delafossite ScCuO2 (#166), ε_biax = +1.5% in the (11-20) plane by vdW-DF3-opt1 (remark: without LO-TO splitting) => ω_max(Γ) 667 cm^-1
Mg2PtO4 (magnesium platinum oxide) (#74) by r2SCAN meta-GGA (remark: without LO-TO splitting) => ω_max(Γ) 650 cm^-1
AgCaYF6 (silver calcium yttrium fluoride) (#143) by HISS (remark: without LO-TO splitting) => ω_max(Γ) 421 cm^-1
intermetallic Ti5Ta (#189) by EAM (force field) (remark: without LO-TO splitting) => ω_max(Γ) 279 cm^-1
intermetallic CaZrPt2Al (#119) by PET-OMAD-S (machine-learned potential) (remark: without LO-TO splitting) => ω_max(Γ) 302 cm^-1
Nb4B2SnTe (#187), uniaxial [11-20] strain of +1.2% by r2SCAN meta-GGA (remark: without LO-TO splitting) => ω_max(Γ) 618 cm^-1
MgHg3S2Te2 (R3m), +2% biaxial strain in the (0001) plane by r2SCAN meta-GGA (remark: without LO-TO splitting) => ω_max(Γ) 268 cm^-1
Li2HgBr4 (lithium mercury bromide) (#121) by GGA-PBEsol (remark: without LO-TO splitting) => ω_max(Γ) 320 cm^-1